1. ZnCdSe2 (P-4m2, No. 115), Se_Zn defect: r²SCAN+rVV10 with HSE06 band edges (remark: further charges may be stable) unpaired electrons (charge +2) 0.00, unpaired electrons (charge +1) 1, unpaired electrons (charge 0) 0.00, unpaired electrons (charge -2) 0.00
2. Y2Ba3O6 (I4/mmm, No. 139), (001) surface plane, O termination above Ba: r²SCAN surface energy 0.73 J/m2
3. CaZn1.2Pt3.8 (P6/mmm, No. 191), random substitutional alloy: r²SCAN energy of formation -0.69 eV/atom
4. BaPt2Si2 (C2/c), (31-3) surface, ending in BaPt2Si over 2 Si: r²SCAN surface energy 1.02 J/m2
5. NaDySe2 (R-3m), Zr on Dy's site: r²SCAN+rVV10 with HSE06 band edges (remark: further charges may be stable) zero phonon line (hole capture at charge 0) 1.92 eV, relaxation energy (hole capture at charge 0) 0.36 eV, mean phonon energy (hole capture at charge 0) 22 meV, lower bound on the Huang Rhys factor (hole capture at charge 0) 16.6, classical barrier to nonradiative capture (hole capture at charge 0) 1.68 eV, emission peak if radiative (hole capture at charge 0) 1.56 eV
6. α-quartz SiO2 (P3221, No. 154), As_Si–As_Si center: PBE0 binding energy (positive if they attract) (As_Si(+1) + As_Si(+1) → As_Si–As_Si(+2)) -1.12 eV
7. double perovskite WNiCa2O6, (001) surface plane, Ca2O2 termination above 2 O, from the bulk band edges: HSE electron affinity 1.14 eV
8. SnZnCu2TeSe3 (Cm, No. 8), (110) surface plane, Te termination above Zn and, on the other side, Cu termination above Se: r²SCAN+rVV10 mean surface energy 0.73 J/m², mean tensile surface stress averaged over directions 0.7 N/m